AlIn2YS6 in C2/c, T = 300 K
functional: r2SCAN+rVV10
κ_lat: 1.6 W m⁻¹ K⁻¹
lattice thermal conductivity without isotope scattering: 1.6 W m⁻¹ K⁻¹
polycrystalline lattice thermal conductivity (100 nm grain size): 1.1 W m⁻¹ K⁻¹
lattice thermal diffusivity: 1.0 mm²/s
constant-volume volumetric heat capacity ρc_v: 1.53 MJ/(m³ K)
heat-capacity-weighted anharmonic phonon linewidth as a percentage of frequency: 2.6

Ni2SrP4 in Fddd
functional: DFT-r2SCAN
total e–ph coupling constant: 0.31
relative contribution of the three lowest phonon branches to λ: 16 %
superconducting transition temperature: 0.00 K
anisotropic superconducting transition temperature: 0.00 K
phonon-enhanced Sommerfeld coefficient: 7.2 mJ/(K² mol of formula units)
DOS at E_F summed over both spin channels: 0.34 per eV per atom

MoAl12 in Im-3
functional: DFT-r2SCAN
one-dimensional r.m.s. amplitude of vibration of molybdenum atoms at 298 K: 0.057 Å
one-dimensional r.m.s. amplitude of vibration of aluminum atoms at 298 K: 0.086 Å

MgSnTeO6 in P321, at 300 K
functional: DFT-r2SCAN
phonon frequency below which 50% of the heat is carried for a grain size of 100 nm: 76 cm^-1
phonon frequency below which 90% of the heat is carried for a grain size of 100 nm: 173 cm^-1

ordered Cs0.5Li0.5F in C2/c, p-type conduction
functional: HSE06 + spin-orbit coupling
remark: The holes are so heavy that they may hop rather than move in bands, which the calculation assumes
Seebeck coefficient at 600 K and a carrier concentration of 1e+18 cm⁻³: 874 μV K⁻¹
Seebeck coefficient at 600 K and a carrier concentration of 1e+19 cm⁻³: 676 μV K⁻¹
Seebeck coefficient at 600 K and a carrier concentration of 1e+20 cm⁻³: 477 μV K⁻¹
Seebeck coefficient at 600 K and a carrier concentration of 1e+21 cm⁻³: 280 μV K⁻¹

NiCu2Zn in P4/mmm
functional: DFT-r2SCAN
total e–ph coupling constant: 0.12
relative contribution of the three lowest phonon branches to λ: 38 %
superconducting transition temperature: 0.00 K
anisotropic superconducting transition temperature: 0.00 K
phonon-enhanced Sommerfeld coefficient: 2.5 mJ/(K² mol of formula units)
DOS at E_F summed over both spin channels: 0.24 per eV per atom

TeSe2 in R-3m, p-type conduction
functional: r2SCAN + spin-orbit coupling
remark: The undoped crystal's own electrons and holes change the coefficient by 10 μV/K or more up to 10¹⁹ per cm³ at 300 K, up to 10²⁰ at 600 K and up to 10²⁰ at 900 K, and the second set's often at heavier doping and lower temperature too. Those values, of which some even have their sign reversed, hang on the gap, and on giving electrons and holes the same relaxation time. r2SCAN usually makes a gap too narrow. HSE06 gives these bands a gap of 0.25 eV
Seebeck coefficient at 600 K and a carrier concentration of 1e+18 cm⁻³: -1 μV K⁻¹
Seebeck coefficient at 600 K and a carrier concentration of 1e+19 cm⁻³: 141 μV K⁻¹
Seebeck coefficient at 600 K and a carrier concentration of 1e+20 cm⁻³: 340 μV K⁻¹
Seebeck coefficient at 600 K and a carrier concentration of 1e+21 cm⁻³: 173 μV K⁻¹

Cu2ZnSiSe2S2 in C2
functional: DFT-r2SCAN
V/N: 19.4 A^3/atom

Li4TaNb3O12 in R3, at 600 K
functional: DFT-r2SCAN
frequency below which phonons contribute 50% of κ_L: 78 cm^-1
frequency below which phonons contribute 90% of κ_L: 288 cm^-1

MoY6O12 in R-3, T = 600 K
functional: DFT-r2SCAN
κ_lat: 2.2 W m⁻¹ K⁻¹
lattice thermal conductivity without isotope scattering: 2.2 W m⁻¹ K⁻¹
polycrystalline lattice thermal conductivity (100 nm grain size): 1.9 W m⁻¹ K⁻¹
lattice thermal diffusivity: 0.75 mm²/s
constant-volume volumetric heat capacity ρc_v: 2.88 MJ/(m³ K)
heat-capacity-weighted anharmonic phonon linewidth as a percentage of frequency: 6.5

beta-NaFeO2-type lithium thiogallate
functional: DFT-r2SCAN
specific heat at constant volume at 298 K: 0.613 J/(g K)

InBa in Cmcm, p-type conduction
functional: HSE06 + spin-orbit coupling
Seebeck coefficient at 600 K and a carrier concentration of 1e+18 cm⁻³: -2 μV K⁻¹
Seebeck coefficient at 600 K and a carrier concentration of 1e+19 cm⁻³: -2 μV K⁻¹
Seebeck coefficient at 600 K and a carrier concentration of 1e+20 cm⁻³: -1 μV K⁻¹
Seebeck coefficient at 600 K and a carrier concentration of 1e+21 cm⁻³: 2 μV K⁻¹

monoclinic gallium telluride in C2/m
functional: r2SCAN + spin-orbit coupling
intrinsic carrier conc. (T = 600 K): 2.5e+14 cm^-3
intrinsic carrier conc. (T = 900 K): 3.5e+16 cm^-3

Mo2CuBiO8 in P1
functional: DFT-r2SCAN
remark: signs depend on the cell's orientation
e31 component of the piezoelectric stress tensor: -0.16 C/m²
e32 component of the piezoelectric stress tensor: 0.08 C/m²
e33 component of the piezoelectric stress tensor: -0.88 C/m²
e34 component of the piezoelectric stress tensor: -0.02 C/m²
e35 component of the piezoelectric stress tensor: -0.38 C/m²
e36 component of the piezoelectric stress tensor: -0.27 C/m²

TlLi4F7 in F-43m
functional: DFT-r2SCAN
maximum phonon frequency: 617 cm^-1
highest zone-center longitudinal optical phonon frequency: 617 cm^-1
average phonon frequency ⟨ω⟩: 309 cm^-1
first-moment Debye temperature: 593 K
largest gap in the vibrational density of states (VDOS): 22 cm^-1
zero-point energy (ZPE): 57.5 meV per atom

CoIrF6 in R-3
functional: r2SCAN+U
one-dimensional r.m.s. amplitude of vibration of cobalt atoms at 0 K: 0.042 Å
one-dimensional r.m.s. amplitude of vibration of iridium atoms at 0 K: 0.030 Å
one-dimensional r.m.s. amplitude of vibration of fluorine atoms at 0 K: 0.062 Å